First-principles data

the gas-phase ligand exchange NbI5 + TiCl4 → NbClI4 + TiCl3I by ωB97X-D3(BJ) -> Nb–I bond distance (reacting bond, first reactant) 2.60 Å, Nb–I Mayer bond order in the first reactant (reacting bond) 1.27, q(Nb) (Hirshfeld, reactant 1) 0.46 e, bond distance d(Ti–Cl) (reactant 2, reacting bond) 2.16 Å, Mayer bond order of the second reactant's reacting titanium–chlorine bond 1.20, Hirshfeld (stockholder) charge of titanium in the second reactant 0.42 e